Computed values

Crystal  Symmetry  Functional  Enthalpy of formation [eV atom⁻¹]
Heusler Ni2ZnGe  -  PBEsol  -0.3
ZrMoN2  P-3m1  LDA  -1.3